Q: What does r2SCAN meta-GGA give for an O atom (bonded to 1 In, 1 Ga and 1 Zn; 3.79 Å from the defect) at interstitial H (charge +1; as a hydroxyl; nearest metals Ga at 2.3 Å, Ga at 2.7 Å, Zn at 2.7 Å, In at 2.8 Å and Zn at 3.0 Å) in amorphous InGaZnO4 (cooled at 270 K/ps) (remark: not checked against measurements; a learned potential made the glass; without the cell's charged background, about 0.2 eV higher per unit of positive charge; with the core hole its sign may differ)?
A: The initial-state O 1s binding energy relative to the average for oxygen in the defect-free film is 0.22 eV and the change in the atom's initial-state O 1s binding energy on introducing the defect is 0.11 eV.

Q: What does r²SCAN ΔSCF on HSE06 geometries give for a Zn atom (bonded to 4 O at 1.91 to 2.05 Å; 2.4 Å into the amorphous In3GaZn2O8 from the interface) in a stack of a-HfO2-coated a-In3GaZn2O8 (remark: atoms' shifts narrowly missed their lab check; one small model of the interface)?
A: The E_B − ⟨E_B⟩ for Zn 2p (average taken inside the amorphous In3GaZn2O8) is -0.36 eV.